Simulation summary

We ran r2SCAN on the aluminum iridium oxide AlIr<sub>2</sub>O<sub>6</sub> (No. 60) and found that its V/N is 10 Å3/atom.
When the (130) facet of Ba<sub>3</sub>AgIO<sub>7</sub> (No. 63) is calculated with r2SCAN, the surface energy σ is 0.6 J/m2.
When intermetallic LiZn<sub>4</sub>Ga (No. 11) is calculated with r²SCAN+rVV10, the net spin moment is 0.0 Bohr magnetons per atom.
We ran r2SCAN on LaAlN2 (P4/nmm) and found that its mass density is 6.09 g cm⁻³, its signed distance to the hull of all other phases (positive above) is 106 meV atom⁻¹ and its E<sub>coh</sub> is 5.76 eV per atom.
We ran r²SCAN+rVV10, against HSE06's band edges on a hydrogen interstitial in Be<sub>3</sub>CdPo<sub>4</sub> (No. 121) and found that its position of the defect's donor level below E<sub>CBM</sub> is 1.39 eV, its acceptor level above the VBM is 0.29 eV, its energy separation between the deepest defect level and the nearest band edge is 0.29 eV and its E<sub>f</sub>(H_i⁺, E<sub>F</sub> = E<sub>VBM</sub>) is 1.48 eV.
We ran r²SCAN+rVV10 on Tl6W2TeO18 (P321) and found that its net spin moment is 0.0 Bohr magnetons per atom.
When the (0001) facet of intermetallic NiPt<sub>4</sub> (No. 166) (slab: large) is calculated with r2SCAN, the DFT-r2SCAN H<sub>2</sub>O adsorption energy is -0.36 eV.
When the molybdenum oxide Mo<sub>3</sub>O<sub>8</sub> (No. 11) is calculated with r²SCAN+U, the V/N is 14 Å3/atom.
We ran r2SCAN on Na3LiMg(SO4)3 (Ia-3) (remark: with most of the surface rearranged) and found that its flatness of the Wulff polyhedron is 1 and its degree of elongation of the equilibrium particle shape is 1.
We ran r2SCAN on the (110) surface of BaSrCaH4Cl2 (I4mm) and found that its surface energy σ is 0.5 J/m2.
We ran r2SCAN on a dilute solid solution of indium in B20 cobalt monosilicide (No. 198) and found that its E<sub>sol</sub>(In_Si) is 1.86 eV, its solution energy of In on the Si site at saturation is 1.87 eV and its volume change per In atom substituting for Si is 9.9 Å³.
We ran HSE06 on the cesium tin telluride Cs<sub>2</sub>Sn<sub>2</sub>Te<sub>3</sub> (No. 199) and found that its computed electronic band gap is 1.2 eV.
We ran r²SCAN+rVV10 on the (20-1) facet of boron monosulfide (No. 12) and found that its surface energy σ is 0.1 J/m2.
When the (110) facet of intermetallic TaAu<sub>12</sub> (No. 204) is calculated with r2SCAN, the work function φ is 4.9 eV.
We ran r²SCAN, against HSE06's band edges on Zn on Ga's site in LiAgGa2O4 (Pc) and found that its energy separation between the deepest defect level and the nearest band edge is 1.13 eV and its dopant acceptor ionisation energy from the valence-band edge is 1.47 eV.
We ran r²SCAN+rVV10 on the (130) facet of LiMg<sub>2</sub>Te<sub>2</sub>I (No. 36) and found that its surface energy σ is 0.4 J/m2.
When GaF (P4/nmm) is calculated with r2SCAN, the mass density is 4.59 g cm⁻³ and the E<sub>coh</sub> is 3.49 eV per atom.
We ran r2SCAN on the magnesium zirconium nitride Mg<sub>2</sub>Zr<sub>5</sub>N<sub>8</sub> (No. 22) and found that its ΔH<sub>f</sub> is -1.7 eV per atom.
When a neutral niobium monovacancy in A15 triniobium germanide is calculated with r²SCAN with the RPA's correction, the RPA-corrected E<sub>f</sub>(V_Nb) is 1.92 eV.
We ran r²SCAN+rVV10 on the (110) facet of intermetallic Cs<sub>2</sub>PdAu<sub>2</sub> (No. 63) and found that its surface energy σ is 0.3 J/m2.
We ran a learned potential, harmonic, on a structure that the potential relaxed and DFT didn't on the lithium zinc sulfide Li<sub>4</sub>Zn<sub>3</sub>S<sub>5</sub> (No. 115) and found that its MLIP-predicted lowest ω<sub>opt</sub>(Γ) (< 0 if imaginary) is 42 cm-1, its highest Γ-point phonon frequency without LO-TO splitting (machine-learning potential) is 525 cm-1, its minimum phonon frequency over cell-doubling q-points with a machine-learned interatomic potential (negative values denote imaginary frequencies) is 20 cm-1, its largest imaginary phonon frequency from a machine-learning potential (given as negative, 0 if none) is 0 cm-1, its maximum phonon frequency (machine-learning potential) is 532 cm-1 and its first moment of the normalised phonon DOS from a machine-learned potential is 266 cm-1.
We ran r2SCAN on the (112) surface of Mn2Al2Ge (P4/nmm) and found that its surface energy σ is 1.3 J/m2.
When Sc<sub>3</sub>SiB<sub>6</sub> (No. 10) (element: Si) is calculated with r2SCAN, the surface energy of the most stable facet and termination is 1.03 J/m2 and the top-view Si coverage of the most stable facet is 93 %.
We ran HSE06 on BiGeSbO6 (P-31c) and found that its net spin moment is 0.0 Bohr magnetons per atom.
We ran r²SCAN+rVV10 on Y<sub>10</sub>O<sub>9</sub>(O<sub>2</sub>)<sub>6</sub> (No. 12) and found that its shear modulus is 55 GPa and its Young's modulus of elasticity is 148 GPa.
We ran a learned potential, on a structure that the potential relaxed and DFT didn't on the cesium scandium germanide CsSc<sub>2</sub>Ge<sub>2</sub> (No. 139) and found that its equilibrium volume V<sub>0</sub> from ML force field relaxation only (no DFT relaxation) is 31.33 Å3/atom, its ΔE<sub>f</sub> with both energy and relaxation from an ML potential instead of DFT is -0.282 eV per atom and its MLIP energy above competing phases (MLIP-relaxed structure, no DFT relaxation) is 396 meV atom⁻¹.
We ran HSE06 with spin-orbit coupling on Mg<sub>2</sub>In<sub>2</sub>SeS<sub>4</sub> (No. 164) and found that its ΔE<sub>g</sub> (smallest vertical gap minus band gap, HSE06 with SOC) is 0.00 eV and its HSE06 band gap reduction due to spin-orbit coupling is 0.14 eV.
When the (001) surface of La5InSe4 (I4/m) is calculated with r²SCAN+rVV10, the work function φ is 2.8 eV.
We ran r2SCAN on ordered Sr<sub>0.2</sub>Ca<sub>0.8</sub>O (No. 12) and found that its net spin moment is 0.0 Bohr magnetons per atom.
We ran r²SCAN+rVV10 on ordered AlSb<sub>0.25</sub>As<sub>0.75</sub> (No. 186) and found that its ΔH<sub>f</sub> is -0.5 eV per atom.
We ran the study of doping limits (r²SCAN+rVV10, against HSE06's band edges) on ordered LiCaSb<sub>0.75</sub>As<sub>0.25</sub> (No. 6) and found that its E<sub>C</sub> − E<sub>F</sub> at the n-type doping limit is -0.27 eV and its p-type doping limit above the VBM is -0.89 eV.
When the (331) facet of Heusler Pd<sub>2</sub>ZrAl is calculated with r2SCAN, the work function φ is 4.2 eV.